Computed values

orthorhombic SrPdZn2In intermetallic (Imm2) / r2SCAN / principal EFG component Vzz at the Sr site: 4.01 ×10²¹ V/m² / electric field gradient asymmetry η at the strontium nucleus: 0.19 / abs(CQ) for Sr: 29.6 MHz / highest pure quadrupole resonance frequency of strontium: 4.92 MHz / principal EFG component Vzz at the Pd site: -3.20 ×10²¹ V/m² / electric field gradient asymmetry η at the palladium nucleus: 0.90
orthorhombic Y2Au5Al3 intermetallic (Cmc2_1) / r2SCAN / ħω_p: 3.26 eV / RMS Fermi velocity: 4.42 ×10⁵ m/s / bulk resistivity × electron mean free path: 21.8 ×10⁻¹⁶ Ω m² / minimum plasma frequency: 2.18 eV / ωp,max: 4.08 eV / electrical resistivity times electron mean free path (ρ·λ) for transport along the best axis: 13.9 ×10⁻¹⁶ Ω m²